When GePoS in P2$_{1}$/m is calculated with rev-vdW-DF2, the crystal density is 6.856 g/cc, the ⟨d$_{NN}$⟩ is 2.690 angstrom, the unit-cell edge length a is 6.215 angstrom, the unit-cell parameter b is 3.728 angstrom, the lattice parameter c is 6.557 angstrom and the lattice parameter β (conventional cell) is 90.21 °.
When Nd$_{2}$CdHg in P4/mmm (1 + 1 superlattice) is calculated with PBEsol, the crystal density is 9.167 g/cc, the ⟨d$_{NN}$⟩ is 3.272 angstrom, the unit-cell edge length a is 3.791 angstrom, the lattice parameter c is 7.579 angstrom, the average distance from Hg to its 8 nearest neighbors is 3.261 angstrom and the average distance from Cd to its 8 nearest neighbors is 3.305 angstrom.
When Si$_{2}$Ge$_{2}$N$_{4}$SO in Cm (1 + 1 superlattice) is calculated with HSE06, the crystal density is 3.709 g/cc, the ⟨d$_{NN}$⟩ is 1.767 angstrom, the unit-cell edge length a is 5.605 angstrom, the unit-cell parameter b is 9.803 angstrom, the lattice parameter c is 4.979 angstrom and the lattice parameter β (conventional cell) is 90.37 °.
When Fe3Co3Ni2 in P2/m (1 + 1 superlattice) is calculated with PBEsol, the crystal density is 8.962 g/cc, the ⟨d$_{NN}$⟩ is 2.454 angstrom, the unit-cell edge length a is 4.286 angstrom, the unit-cell parameter b is 2.471 angstrom, the lattice parameter c is 8.207 angstrom and the lattice parameter β (conventional cell) is 100.2 °.